Computed values

| crystal | space group | system | method | remark | result | experiment |
|---|---|---|---|---|---|---|
| Al7 B1 N8 | Cm, monoclinic | tantalum substitutional on boron, ordered phase of the alloy | HSE06 | - | distance from the Ta atom to its nearest neighbour, N (charge -1) 2.13 Å; displacement of the Ta atom from the lattice site (charge -1) 0.35 Å; distance from the Ta atom to its nearest neighbour, N (charge -2) 2.06 Å; displacement of the Ta atom from the lattice site (charge -2) 0.37 Å | - |
| MoS₂ (4 layers, stacking order AbA CaC BcB CbC) | - | stacking listed bottom to top, anions in uppercase | LDA | not checked against measurements | spacing between the facing atomic planes of layers 1 and 2 (from the bottom) 2.892 Å; spacing between the facing atomic planes of layers 2 and 3 (from the bottom) 2.896 Å; spacing between the facing atomic planes of layers 3 and 4 (from the bottom) 2.927 Å | - |
| gaseous GeH2(CF3) | - | name: dihydrido(trifluoromethyl)germanium | ωB97M-V without VV10//ωB97X-D3(BJ) | - | dipole moment 2.25 D | - |
| Si-I | - | manganese in an interstitial position, most stable configuration of each charge state | DD-r2SCAN | - | transition level above valence band (+2/+1) 0.29 eV; pressure coefficient of the transition level's height above the valence band (+2/+1) -22 meV/GPa; pressure coefficient of the transition level's depth below the conduction band (+2/+1) 5 meV/GPa | Si (Fd-3m): defect level above the valence band = 0.25 eV (for Mn, double donor (+/++), interstitial) |
| fluorite-structured CoSi₂(110) with one oxygen adatom in each surface cell | - | in-plane cell area 120 Å² | PBEsol + Boltzmann transport | the same calculation in r2SCAN missed its lab check on pure metals; the bare face reconstructs in this cell | diffuseness 1 - p of electron scattering (share of drift momentum lost, 0 if specular) 0.452; added resistivity times thickness per surface of a thick film (averaged over current directions) 7.67 μΩ cm nm; added resistivity times thickness per surface of a thick film (current along [1-10]) 5.66 μΩ cm nm; added resistivity times thickness per surface of a thick film (current along [001]) 9.70 μΩ cm nm; diffuse-scattering cross-section per defect 17.9 Å²; rise in resistivity times thickness over the clean surface's, scaled to one defect per nm² 3.03 μΩ cm nm | - |
| amorphous InGaZnO_x (In/Ga/Zn molar ratio 3/1/1) | - | O atom (neighbours In at 2.11 Å (which has 6 O), In at 2.13 Å (6 O), In at 2.14 Å (6 O), In at 2.40 Å (6 O)), quenched structure 3, no defects, broadening of 1 eV, energy axis shifted so the ZnO peak matches experiment | r2SCAN with a full core hole | such values missed their lab check; a learned potential made the glass | onset of the O K-edge absorption (where the cross-section reaches 0.25 Mb) 531.57 eV; centroid of the O K-edge absorption (over 528 to 548 eV) 538.25 eV; peak energy of the O K-edge absorption (1st of 2 peaks) 533.7 eV; peak energy of the O K-edge absorption (2nd of 2 peaks) 539.1 eV | - |
| Heusler Ni₂HfAl | Fm-3m, cubic | structure optimized with r2SCAN | r2SCAN+SOC + Boltzmann transport with a constant mean free path | not checked against measurements | transverse orbital magnetoresistance Δρ/ρ (averaged over three axes, with field times mean free path at 100 T nm) 0.98 %; transverse orbital magnetoresistance Δρ/ρ (averaged over three axes, with field times mean free path at 1000 T nm) 37 %; longitudinal orbital magnetoresistance Δρ/ρ (averaged over three axes, with field times mean free path at 100 T nm) 0.45 %; longitudinal orbital magnetoresistance Δρ/ρ (averaged over three axes, with field times mean free path at 1000 T nm) 9.3 % | - |
| interstitial O₂ molecule in amorphous In-Ga-Zn oxide (In:Ga:Zn = 2:1:3) | - | at a site beside a void where it rests at charge 0 as a triplet O2 molecule, with O bonded to Zn at 2.39 Å, and O bonded to Zn at 2.20 Å, Zn at 2.35 Å, Fermi level at the conduction band minimum, against O2 gas | HISS | a learned potential made the glass; not checked against measurements, and a related check on crystals missed; without dispersion; one site in one model | formation energy (charge 0) 1.56 eV; formation energy (charge -1) 0.38 eV; formation energy (charge -2) -0.95 eV | - |
| reaction SiN(C(CH3)(NCH3))(CH3)* → Me-amd* + Si* on Ni/Si-terminated NiSi(111) | - | Me-amd: N,N'-dimethylacetamidinate | harmonic transition-state theory on optB88-vdW//rev-vdW-DF2 | the same calculation in rev-vdW-DF2 missed its lab check on barriers; the surface itself rearranges | log10 of the forward rate constant in s⁻¹ (200 °C) 5.1; log10 of the forward rate constant in s⁻¹ (300 °C) 6.4; log10 of the forward rate constant in s⁻¹ (400 °C) 7.3; log10 of the backward rate constant in s⁻¹ (300 °C, per site at unit coverages) 3.8 | - |
| non-crystalline Ga-Zn oxide of metal composition Ga:Zn = 1:1 | - | O atom (bonded to 1 Ga and 3 Zn; 2.93 Å from the defect) at an O vacancy (charge 0; the missing O was bonded to 2 Ga and 2 Zn; nearest metals Ga at 1.4 Å, Ga at 1.6 Å, Zn at 2.3 Å, Zn at 2.8 Å and Zn at 2.9 Å) | r²SCAN | such values missed their lab check; a learned potential made the glass | quadrupole coupling C_Q of ¹⁷O -2.03 MHz; field-gradient asymmetry η 0.41 | - |
| reaction Mo((CH3)3CN)(N(CH3)2)* → Mo((CH3)3CN)* + N(CH3)2* on Si-terminated Mo3Si(110) | - | - | RPBE//rev-vdW-DF2 | this method puts whole depositions too far uphill | reaction energy (each species adsorbed separately) 0.48 eV | - |
| zinc-blende Ge₀.₅Si₀.₅ | - | gold in an interstitial position, each chemical potential set to the energy per atom of the pure element | r2SCAN with HSE06 band edges | a lower state may be missing; not checked against measurements | formation energy with Fermi level in mid gap 2.85 eV; most stable charge with Fermi level in mid gap 1 e | - |
| quartz (SiO₂) | P3₂21, trigonal | iron substitutional on silicon, charge -2, spin 2, about C2 symmetry, nucleus: O with 1 Si at 1.56 Å and 1 Fe at 1.95 Å, 1.95 Å from the atom with the most spin, mean of 2 alike | DD-PBE0 on HSE06 geometries | - | isotropic ¹⁷O hyperfine coupling a -8.86 MHz; axial ¹⁷O hyperfine coupling b (A∥ = a + 2b) -1.23 MHz; quadrupole coupling eQVzz/h of ¹⁷O -2.63 MHz; net spin on the atom (in its Voronoi cell) 0.052 electrons | - |
| (111)-oriented TiN with O on every N site of the next growth layer and H attached to one of every three such O atoms | - | surface O atom (bonded to 3 Ti, and to Hf of the adsorbate; level with the adsorbate-free surface's top heavy atom) beside the adsorbed product of the step O-H* + Hf(NMe2)4 → O-Hf(NMe2)3* + HNMe2, coverage 1.08 × 10¹⁴ cm⁻² | RPBE ΔSCF on r2SCAN+rVV10 geometries | its lab check passed, but had no case like this; an idealized termination; the product may have lower forms | core-level O 1s binding energy (from the Fermi level, calibrated to one measured line) 530.89 eV | - |
| a-HfO₂/a-InGa₃Zn₂O₈ interface with a nearby oxygen vacancy | - | a-HfO₂ side, 2.0 Å from interface 1, local coordination 3 Hf + 1 Zn | HSE06 | one site in one model | net spin moment (charge state +2) 0.00 μB; shortest distance across the vacancy, Hf-Zn (charge state +2) 3.13 Å | - |
| zinc at the Σ13 (320)[001] symmetric tilt boundary of face-centered cubic Cu | - | solute coverage of one atom per 0.69 nm² | RPBE | only its sign in r2SCAN was checked against measurements | Rice-Wang change in the work of separation per solute atom (negative if embrittling) (solute left where the cleavage finds it) -0.09 eV | - |
| rutile MgF2 | P42/mnm | B on Mg's site, with the pure elements as reservoirs | r2SCAN with HSE06 band edges | not checked against measurements | formation energy with Fermi level in mid gap 5.28 eV; most stable charge with Fermi level in mid gap 1 e | - |
| bare Ru(0001) | - | reaction Ru(tmm)(CO)3 → C7H5O3Ru* + H* (by C-H scission; Ru(tmm)(CO)3 = tricarbonyl(trimethylenemethane)ruthenium) at a full inhibitor layer of butanal (bound by butanal → C4H7O* + ½ H2; 3.8 per nm²), less one molecule per cell,, 1.57 nm² cell | optB88-vdW//r2SCAN+rVV10 | not checked against measurements; the inhibitors move aside, over an unknown barrier | reaction energy (from the separated reactants to the adsorbed products) -0.75 eV | - |
| outward diffusion of O at the Al-terminated γ-TiAl(110) surface | - | indices of the four-atom cell, 1.5 O atoms/nm², from its most stable site up to 2.15 Å deep to that on the surface | BEEF-vdW + harmonic transition-state theory on rescaled rev-vdW-DF2 geometries and vibrations | not checked against measurements | log10 of the rate constant in s⁻¹ (200 °C) 2.1; log10 of the rate constant in s⁻¹ (300 °C) 4.0; log10 of the rate constant in s⁻¹ (400 °C) 5.3 | - |
| wurtzite AlN | - | silicon substitutional on nitrogen, 0 charge state, S = 1/2, symmetry close to C1 | HSE06 | - | net spin on all the Al atoms 0.26 electrons; net spin on all the N atoms 0.27 electrons; net spin on all the Si atoms 0.47 electrons | - |
| Hf₀.₅Zr₀.₅O₂ (Pca2₁) doped with Ti at 6.25% of the cation sublattice | - | biaxially strained (+1%) (111) film, single Hf₁₅Zr₁₅Ti₂O₆₄ SQS, coherent polarization reversal through the tetragonal structure | r²SCAN | the same calculation in r2SCAN+rVV10 missed its lab check; real films switch at far lower fields | intrinsic coercive field from the path's steepest slope (forward) 8.9 MV/cm; intrinsic coercive field from the path's steepest slope (backward) 15.2 MV/cm | - |
| polar orthorhombic (Pca21) ZrO2 with Mg on 3.12% of the cation sites and compensating vacancies on 1.56% of the O sites | - | (001) film at -3% biaxial strain, one quasi-random Zr31MgO63 cell, single domain, axis 1 the long one and 3 along the polarization as counted from fluorite | r2SCAN+rVV10 | not checked against measurements; functionals disagree widely | piezoelectric constant d33,f of a clamped film (along its normal) -0.66 pm/V | - |
| amorphous InGaZnO_x (In/Ga/Zn molar ratio 2/2/1) | - | Ga atom (bonded to 4 O; 3.11 Å from the defect) at interstitial H (charge -1; as H on metal; nearest metals Zn at 1.8 Å, In at 1.8 Å, Ga at 2.5 Å, Ga at 3.1 Å and In at 3.2 Å) | r²SCAN | not checked against measurements; a learned potential made the glass; usually not the lowest form at this charge; without the cell's charged background, about 0.2 eV higher per unit of positive charge; with the core hole its sign may differ | initial-state Ga 1s binding-energy shift (relative to its element's mean in the defect-free film) 0.02 eV; initial-state Ga 1s binding-energy shift (relative to the same atom without the defect) -0.05 eV | - |
| O solute at the fcc Rh Σ3 (111)[1-10] STGB (coherent twin) | - | number of solute atoms per unit GB area = 1.33 nm⁻² | PBEsol | the same calculation in r2SCAN missed its lab check; the solute's site lies off the boundary plane | segregation energy from its most stable site in bulk Rh (negative if bound) (most stable site) -0.04 eV | - |